At the PBEsol level, LiCuS [F-43m, cubic] (at 4 GPa) shows a lowest q = 0 optical phonon frequency ν_opt (minus sign if imaginary) of 193.1 cm⁻¹.
According to PET-OMat-S (machine-learned potential), Ti2TaCo3 [Cm] has a lowest q = 0 optical phonon frequency ν_opt (minus sign if imaginary) of 75.54 cm⁻¹.